First-principles data

SrLa2S2H4 (No. 139), in the unit cell of SrAc2S2H4 / SOGGA (remark: without LO-TO splitting) / top zone-centre optical mode: 945 cm^-1
WP2 (No. 36), +2.25% [010]/[100] shear strain / HSE06 hybrid DFT / electronic density of states near the Fermi level (within about 0.2 eV): 0.138 states/eV per atom
Rb2TeBr4 (No. 139), in the unit cell of Rb2SeBr4 / HSE06 hybrid DFT / average nearest-neighbor distance: 2.990 angstrom / Te-site bond length averaged over the 4 nearest neighbours: 2.749 angstrom
CoAuCu (No. 156), biaxial ε∥ = +3%, (11-20) plane / MS-B86bl / theoretical band gap Eg: 0.00 eV
CdZn3Se3Te (No. 156) / SevenNet-0 (machine-learned potential) / incompressibility: 47 GPa
LaIrGa3 (No. 107) / SOGGA / lowest zone-center optical phonon frequency (negative if imaginary): 63.18 cm^-1
LiCdSeI (No. 160) / r2SCAN meta-GGA / orientationally averaged effective hole mass (harmonic average): 0.375 m₀
Sr4CdHgAs4 (No. 8), biaxial ε∥ = -1%, (001) plane / r2SCAN meta-GGA / theoretical direct band gap: 0.600 eV
RbBiSe2 (No. 166) / PBEsol on HSE06 bands+SOC / direction-averaged μe at 300 K: 98.21 cm²/(V s) / mobility of electrons within the basal plane at T = 300 K: 131.1 cm²/(V s) / mobility of electrons parallel to the c axis at T = 300 K: 32.40 cm²/(V s)
MgNbVO2F8 (Cm) / HSE06+D3(BJ) / modulus of rigidity (Hill average): 11.50 GPa / Hill-averaged Young's modulus: 29.87 GPa / maximum zone-centre vibrational frequency of the computational cell: 1178 cm^-1 / ΔE_mix vs. C2/m MgV2O2F8 and C2/m MgNb2O2F8: 2.650 meV per atom / Poisson's ratio (Hill): 0.299
Ti6Nb2CN (No. 225) / vdW-DF3-opt2 / theoretical band gap Eg: 0.00 eV
Mg5TiGa2 (C222) / DFT (PBEsol) / mean atomic volume: 19.0 Å³/atom
W2Mo2S7Se (No. 156), biaxial ε∥ = +0.75%, (0001) plane / rVV10 / mean atomic volume: 19.1 Å³/atom
CsRb3Mg4Bi4 (No. 107) / HSE06 hybrid DFT / density: 4.965 g/cc / average nearest-neighbor distance: 3.267 angstrom / a-axis length: 7.054 angstrom / unit-cell edge length c: 17.78 angstrom / mean separation ⟨d⟩ between cesium and its 13 closest neighbors: 4.094 angstrom / mean separation ⟨d⟩ between rubidium and its 13 closest neighbors: 4.071 angstrom
KNa2VO8 (No. 121) / r2SCAN meta-GGA / electron effective mass m*: 2.69 m₀
Cd2Ga2S5 (No. 164) / BEEF-vdW / electron effective mass m*: 0.17 m₀